Calculations on CrB₂O₆ (space group I-42m) with r2SCAN+rVV10 yield a shear modulus of 32 GPa and a Young's modulus of 68 GPa.

Calculations on Mo₂Co₂BeSi (space group Cmcm) with r2SCAN meta-GGA yield a shear modulus of 152 GPa and a Young's modulus of 378 GPa.

With r2SCAN meta-GGA, we obtain for Mn₁₁CoP₂₃N (space group P1) a shear modulus of 109 GPa and a Young's modulus of 246 GPa.

With r2SCAN meta-GGA, we obtain for TlBa₂NbO₆ (space group Fm-3m) a shear modulus of 66 GPa and a Young's modulus of 172 GPa.

Calculations on Sc₃Mg₆ReAu₈Sn₉ (space group Imm2) with r2SCAN meta-GGA yield a shear modulus of 32 GPa and a Young's modulus of 85 GPa.

Calculations on TiTa₆Fe₆ (space group R-3m) with r2SCAN meta-GGA yield a shear modulus of 98 GPa and a Young's modulus of 252 GPa.

Calculations on Tb13Mg45Si (space group R3m) with r2SCAN meta-GGA yield a shear modulus of 23 GPa and a Young's modulus of 59 GPa.

Calculations on Hf₁₀CuC₈S₄ (space group P2/m) with r2SCAN meta-GGA yield a shear modulus of 102 GPa and a Young's modulus of 253 GPa.